DFT results

Q: What does r2SCAN meta-GGA give for SiCoGe (Pnma) (+2% uniaxial strain along [010], other dimensions held)?
A: The mean nearest-neighbour (NN) spacing is 2.319 angstrom, the shortest Co–neighbor distance in the first coordination shell is 2.275 angstrom and the longest Co–neighbour distance in the first coordination sphere is 2.548 angstrom.

Task: estimate the PET-OMat-S (machine-learned potential) result for Mn3Al5 (Cmmm) (-0.75% biaxial strain in the (001) plane).
Answer: energy relative to the unstrained structure 0.918 meV atom⁻¹ and ⟨σ∥⟩ (tension positive) -1.443 GPa

Task: estimate the DFT (PBEsol) result for GdY3Al4O12 (Pm) (on the lattice of GdY3Sc4O12).
Answer: mean nearest-neighbour (NN) spacing 2.061 angstrom and Al-site bond length averaged over the 6 nearest neighbours 2.040 angstrom

Task: estimate the optB86b-vdW result for Cs2MnI6 (Fm-3m).
Answer: net magnetic moment μ 0.3 μB per atom